First-principles data

| formula | space group | method | result |
|---|---|---|---|
| Pt₂LaCa₂ | P2₁/m, no. 11 | DFT (r2SCAN) | average Ca Bader charge 1.31 e; average La Bader charge 1.34 e; average Pt Bader charge -1.98 e |
| Tl2RaS2 | R-3m | r²SCAN+rVV10 | Bader volume averaged over Tl sites 31.7 Å³; Bader volume averaged over Ra sites 30.9 Å³; Bader volume averaged over S sites 32.8 Å³ |
| Cs2Ca2NpO6 | C2/m | DFT (r2SCAN) | splitting between the top valence band and the next same-spin band 0.93 eV; separation of the valence-band edges of the two spin channels 0.80 eV |
| LaO₂ | P1̄, no. 2 | DFT (r2SCAN) | convex hull distance ΔE_hull 70 meV per atom; energy of cohesion 6.28 eV atom⁻¹; crystallographic density Dx 5.77 g cm⁻³ |
| NpCsF₈ | P4/nmm, no. 129 | DFT (r2SCAN) | m* of holes parallel to the (001) plane 18 m0; c-axis hole effective mass 35 m0 |
| Zn₂K₂O₃ | C2/m, no. 12 | r²SCAN shifted to the HSE06 gap | refractive index (589 nm, nearly ⊥ ab plane) 1.80; refractive index nb at 589 nm 1.86; RI at 589 nm (vibration direction 6° from a) 1.88 |
| Al₇Pd₄Mg₃ | C2/m, no. 12 | DFT (r2SCAN) | average Mg Bader charge 1.60 e; average Pd Bader charge -3.17 e; average Al Bader charge 1.13 e |
| Ta2Nb3B6 | Cmmm | DFT (r2SCAN) | CIELAB lightness L* 77; color coordinate a* 1; CIE b* 5; C* value in CIELAB color space 5 |